{"formula": "clean (001) surface of silicon with 2×1 periodicity", "case": "reaction SiH3CH3(g) → SiH2CH3* + H* (dissociative adsorption; SiH2CH3 goes to the Ge atom and H to the Si atom) at neighbouring atoms of two dimers in one row (bare Si and bare Ge), slab model with a 2.36 nm² lateral cell", "xc": "transition-state theory on r2SCAN+rVV10", "remark": "this method missed its lab check on barriers; a state with two lone dangling bonds may have a lower, spin-polarized form", "log10 of the rate constant in s⁻¹ from the adsorbed state at 800 °C": 9.7, "log10 of the rate constant in s⁻¹ from the adsorbed state at 1000 °C": 10.1}
{"formula": "the reaction HCO* → CO* + H* on Si-terminated IrSi(011) (axes b < a < c)", "xc": "rev-vdW-DF2", "breaking C-H bond distance at the TS [angstrom]": 1.30, "transition-state imaginary-mode wavenumber with immobile slab atoms, sign dropped [cm-1]": 91, "q_ads(TS), net Bader charge [e]": -0.24, "zero-point vibrational energy correction to the forward reaction barrier [eV]": -0.13}
{"formula": "β-ZrSi", "case": "r²SCAN meta-GGA geometry, axes labelled b, a, c from longest to shortest", "xc": "r2SCAN + Boltzmann transport with a constant mean free path", "remark": "this method missed its lab check; a component's sign depends on the scattering that is assumed", "295 K ordinary Hall coeff. (low field, B along a, − for electrons, + for holes) [×10⁻¹⁰ m³/C]": -12.1, "normal Hall coefficient at 295 K (low field along b, negative for n-type conduction) [×10⁻¹⁰ m³/C]": -0.194, "ordinary weak-field Hall coefficient at 295 K with the field along the c axis (negative for electron-like carriers) [×10⁻¹⁰ m³/C]": -18.0, "ordinary Hall coefficient R0 in the weak-field limit at 295 K, averaged over directions (negative for electron-like carriers) [×10⁻¹⁰ m³/C]": -10.1}
{"formula": "amorphous SiO2 with 4.1 OH per nm²", "case": "band of the rock of CH2 bonded to C and Si (the higher in wavenumber of 2 such; one mode per cell) at the reacting site after the step O-H* + Si(nPr)(OMe)3 → O-Si(nPr)(OMe)2* + MeOH, 1.5 nm² cell", "xc": "r2SCAN+rVV10", "remark": "one small patch, and a learned potential made the glass; the product may have lower forms", "band composition (share of the assigned motion) [%]": 19}
{"formula": "monoclinic HfO₂", "case": "Y atom occupying a Hf lattice site (Y_Hf), net magnetization 1 μB (q = 0), 0 μB (q = -1)", "xc": "HISS", "remark": "the same atoms are lower as another defect; such values missed their lab check", "Eem for electron capture at q = 0 (vertical, if radiative) [eV]": 4.09}
{"formula": "AlB₂", "sg": "No. 191", "case": "structure optimized with r2SCAN", "xc": "PBEsol + Boltzmann transport with a constant mean free path", "remark": "not checked against measurements", "three-axis-averaged transverse orbital Δρ/ρ(0) at Bℓ = 100 T nm (ℓ the mean free path) [%]": 0.19, "three-axis-averaged transverse orbital Δρ/ρ(0) at Bℓ = 1000 T nm (ℓ the mean free path) [%]": 7.9, "relative resistivity change from orbital motion in a longitudinal magnetic field, averaged over three axes at Bℓ = 100 T nm [%]": 0.049, "relative resistivity change from orbital motion in a longitudinal magnetic field, averaged over three axes at Bℓ = 1000 T nm [%]": 2.4}
{"formula": "SiMe3Cl adsorbed on Mo(110), with half a layer of O in threefold hollows (2×1)", "case": "coverage 0.89 per nm², intact", "xc": "rev-vdW-DF2", "remark": "not checked against measurements; at best metastable, as a reacted form is lower in r2SCAN+rVV10", "adsorption energy E_ads (negative = exothermic) [eV]": -0.62}
{"formula": "low-density amorphous InGaZnO₄ (4.75 g/cm³)", "case": "O atom (of a hydroxyl; neighbours Ga at 1.97 Å (which has 4 O), In at 2.24 Å (5 O), Zn at 2.31 Å (5 O); H at 0.966 Å; 0.97 Å from the defect) at interstitial H (charge +1; as a hydroxyl; nearest metals Ga at 2.4 Å, In at 2.6 Å, Zn at 2.8 Å, Ga at 3.2 Å and Zn at 3.3 Å), broadened by 1 eV, energy scale aligned to the experimental peak of ZnO", "xc": "r2SCAN with half a core hole", "remark": "such values missed their lab check; a learned potential made the glass", "O K-edge absorption threshold (taken at a cross-section of 0.25 Mb) [eV]": 533.82, "O K-edge XAS centroid (528–548 eV) [eV]": 540.06, "O K-edge XANES peak energy (peak 1 of 4) [eV]": 535.6, "absorption peak position E_peak at the O K edge (peak 2 of 4) [eV]": 538.3, "O K-edge absorption peak energy (3rd of 4 peaks) [eV]": 541.2, "O K-edge XANES peak energy (peak 4 of 4) [eV]": 546.4}
{"formula": "HfO2 on GaN(0001)", "case": "O atom (bonded to 4 Hf at 2.07 to 2.28 Å; 4.8 Å into the amorphous HfO2 from the interface at the Ga face (0001) of GaN) in a stack", "xc": "r2SCAN ΔSCF on HSE06 geometries", "remark": "atoms' shifts narrowly missed their lab check; one small model of the interface", "O 1s binding energy shift relative to the average inside the amorphous HfO₂ [eV]": 0.14}
{"formula": "monoclinic ZrO2", "sg": "P21/c", "case": "C on O's site next to interstitial H, charge -1, at a 4-fold site of O, C1 symmetry, atom: the defect's H, with 1 C and 3 Zr as neighbours", "xc": "r2SCAN", "remark": "the structure may be metastable in r2SCAN", "largest principal self-force constant with all other atoms frozen [eV/Å²]": 30.5, "middle eigenvalue of the on-site force-constant matrix with all other atoms held fixed [eV/Å²]": 3.69, "self-force constant along the softest principal axis with the rest of the lattice frozen [eV/Å²]": 1.49, "harmonic zero-point energy difference (H minus D) [meV]": 80}
{"formula": "perovskite SrTiO3 with 4 Ba for Sr in 8 formula units", "case": "one quasi-random cell, (001) film at 0% biaxial strain, space group Cc", "xc": "r2SCAN+rVV10", "remark": "not checked against measurements; for one orientation of the dopants", "proportion of the valence band edge derived from oxygen states": 0.99, "Ti character of the CBM": 0.91, "O character of the CBM": 0.06}
{"formula": "Ga dangling bond back-bonded to three N atoms near the interface of Si₃N₄ on the polar faces of GaN", "case": "0.6 Å into the GaN from interface 1, the Ga face, (0001), of GaN against Si3N4, total charge 0, reaction: among the atoms of Ga-H + HF, a step that breaks Ga-H, Ga-F, Si-F and N-H and forms Ga-F and H-H", "xc": "r2SCAN+rVV10", "remark": "one path at one site in one model; not checked against measurements", "initial-state energy relative to the isolated neutral passivated site and gas-phase HF [eV]": -1.00, "energy of the reaction end point, taking the isolated charge-neutral passivated site plus HF(g) as zero [eV]": -0.54, "reaction energy at infinite separation of reactants and products [eV]": -1.17}